At the r²SCAN+rVV10 level, monoclinic K₂Na₃InCl₆ (No. 12) shows an electrons per atom (filled shells, K 3p) of 6.0, a band centre from the valence band top (filled shells, K 3p) of -12.72 eV, an electrons per atom (filled shells, In 5s) of 1.9, a band centre from the valence band top (filled shells, In 5s) of -2.13 eV, an electrons per atom (filled shells, In 5p) of 0.8 and an electrons per atom (filled shells, Cl 3p) of 5.7.
According to DFT-r2SCAN, hexagonal Zr₃IrGa₅ (No. 189) has an electrons per atom (filled shells, Zr 4d) of 3.0, a band centre from the Fermi level (filled shells, Zr 4d) of -2.60 eV, an electrons per atom (filled shells, Ir 5d) of 8.0, a band centre from the Fermi level (filled shells, Ir 5d) of -3.60 eV, an electrons per atom (filled shells, Ga 4s) of 1.0 and a band centre from the Fermi level (filled shells, Ga 4s) of -7.71 eV.
According to DFT-r2SCAN, tetragonal La₂Pd₉Ag (No. 123) has an electrons per atom (filled shells, Ag 4d) of 9.8 and a band centre from the Fermi level (filled shells, Ag 4d) of -4.19 eV.
At the DFT-r2SCAN level, monoclinic Bi₅Rh₂O₁₂ (No. 12) shows an electrons per atom (filled shells, O 2p) of 4.9 and a band centre from the Fermi level (filled shells, O 2p) of -3.65 eV.
According to DFT-r2SCAN, hexagonal Hf₆RhAs₂ (No. 189) has an electrons per atom (filled shells, As 4p) of 3.7 and a band centre from the Fermi level (filled shells, As 4p) of -4.17 eV.
At the DFT-r2SCAN level, tetragonal ScNi₅Al₄ (No. 123) shows an electrons per atom (filled shells, Sc 3d) of 2.0, a band centre from the Fermi level (filled shells, Sc 3d) of -2.12 eV, an electrons per atom (filled shells, Ni 3d) of 8.9, a band centre from the Fermi level (filled shells, Ni 3d) of -2.36 eV, an electrons per atom (filled shells, Al 3p) of 2.4 and a band centre from the Fermi level (filled shells, Al 3p) of -4.46 eV.
At the DFT-r2SCAN level, rhombohedral Ra₂MgB₆O₁₂ (No. 148) shows an electrons per atom (filled shells, B 2p) of 1.1, a band centre from the valence band top (filled shells, B 2p) of -4.86 eV, an electrons per atom (filled shells, O 2p) of 5.0 and a band centre from the valence band top (filled shells, O 2p) of -2.78 eV.
According to DFT-r2SCAN, hexagonal TmAuGe (No. 186) has an electrons per atom (filled shells, Tm 5d) of 2.2, a band centre from the Fermi level (filled shells, Tm 5d) of -3.90 eV, an electrons per atom (filled shells, Au 5d) of 9.5, a band centre from the Fermi level (filled shells, Au 5d) of -6.18 eV, an electrons per atom (filled shells, Ge 4s) of 1.4 and a band centre from the Fermi level (filled shells, Ge 4s) of -9.80 eV.
According to r²SCAN+rVV10, monoclinic KAgZnBr₄ (No. 11) has an electrons per atom (filled shells, K 3p) of 6.0, a band centre from the valence band top (filled shells, K 3p) of -12.74 eV, an electrons per atom (filled shells, Ag 4d) of 9.9, a band centre from the valence band top (filled shells, Ag 4d) of -1.88 eV, an electrons per atom (filled shells, Zn 3d) of 10 and a band centre from the valence band top (filled shells, Zn 3d) of -5.97 eV.
According to DFT-r2SCAN, monoclinic NaCa₂Al₂(PO₄)₂(OH)F₄·2H₂O (No. 11) has an electrons per atom (filled shells, O 2p) of 5.1, a band centre from the valence band top (filled shells, O 2p) of -2.79 eV, an electrons per atom (filled shells, F 2p) of 5.7 and a band centre from the valence band top (filled shells, F 2p) of -3.48 eV.
At the DFT-r2SCAN level, tetragonal YAu₄In (No. 123) shows an electrons per atom (filled shells, In 5p) of 2.2 and a band centre from the Fermi level (filled shells, In 5p) of -4.24 eV.
According to r²SCAN+rVV10, FeNb3Se8S2 (Pm) has an electrons per atom (filled shells, Fe 3d) of 6.4, a band centre from the Fermi level (filled shells, Fe 3d) of -3.01 eV, an electrons per atom (filled shells, Nb 4d) of 4.0, an electrons per atom (filled shells, Se 4p) of 4.2, a band centre from the Fermi level (filled shells, Se 4p) of -3.62 eV and an electrons per atom (filled shells, S 3p) of 4.5.
At the r²SCAN+rVV10 level, Tl6SCl4 (P4/mnc) shows an electrons per atom (filled shells, Tl 6s) of 1.8, a band centre from the valence band top (filled shells, Tl 6s) of -4.34 eV, an electrons per atom (filled shells, Tl 6p) of 0.9, an electrons per atom (filled shells, S 3p) of 4.6, a band centre from the valence band top (filled shells, S 3p) of -1.99 eV and an electrons per atom (filled shells, Cl 3p) of 5.4.
At the DFT-r2SCAN level, trigonal LaYIrO₆ (No. 163) shows an electrons per atom (filled shells, Ir 5d) of 6.0, a band centre from the valence band top (filled shells, Ir 5d) of -5.01 eV, an electrons per atom (filled shells, O 2p) of 4.8 and a band centre from the valence band top (filled shells, O 2p) of -2.65 eV.
According to DFT-r2SCAN, orthorhombic W₂O₃(PO₄)₂ (No. 58) has an electrons per atom (filled shells, W 5d) of 3.1, a band centre from the valence band top (filled shells, W 5d) of -4.26 eV, an electrons per atom (filled shells, P 3p) of 1.0, a band centre from the valence band top (filled shells, P 3p) of -5.34 eV, an electrons per atom (filled shells, O 2p) of 4.9 and a band centre from the valence band top (filled shells, O 2p) of -2.81 eV.
According to DFT-r2SCAN, cubic Rh₃InC (No. 221) has an electrons per atom (filled shells, C 2p) of 3.1 and a band centre from the Fermi level (filled shells, C 2p) of -6.13 eV.